| Compound | Space group | Case | Theory | E$_{f}$ [eV/atom] | measured |
|---|---|---|---|---|---|
| BaBr$_{3}$Cs | C2/m, #12 | - | HSEsol | -2.24 | - |
| Li2WO4-IV | C2/c | - | DFT (r2SCAN) | -2.40 | Li2WO4 (trigonal, R-3): formation enthalpy = -1604 kJ/mol, or -2.375 eV/atom |
| NaMn2O4 | C2/m | - | DFT (r2SCAN) | -1.96 | - |
| Zr3MoO8 | I-42m | no spin | DFT (r2SCAN) | -3.17 | - |
| Cd$_{4}$KP$_{3}$ | R$\bar{3}$m, #166 | - | DFT (r2SCAN) | -0.31 | - |
| V$_{2}$H (divanadium hydride) | P4$_{2}$/m, #84 | - | DFT (r2SCAN) | -0.10 | - |
| AgLiS | Cmme, #67 | - | DFT (r2SCAN) | -0.83 | - |
| LaP$_{3}$Sr$_{3}$ | R3c, #161 | - | DFT (r2SCAN) | -1.45 | - |
| Co$_{2}$MnSb$_{2}$Ti | P$\bar{4}$m2, #115 | - | DFT (PBE) | -0.33 | - |
| SmZn | Pm-3m | - | DFT (PBE) | -0.33 | - |
| Al$_{2}$BeS$_{3}$Se | Imm2, #44 | - | DFT (PBE) | -0.97 | - |
| Au6SeS3 | P1 | - | r2SCAN+D4 | -0.05 | - |
| Rb2ZrSe6 | P3 | - | r2SCAN+rVV10 | -0.97 | - |
| CaO$_{6}$TiU | P4/nmm, #129 | NSP calculation | r2SCAN+U | -3.27 | - |
| Co$_{5}$Fe$_{4}$Ge$_{3}$ | Imm2, #44 | - | DFT (r2SCAN) | -0.18 | - |
| Co$_{3}$F$_{8}$Na | P$\bar{1}$, #2 | - | r2SCAN+U | -2.41 | - |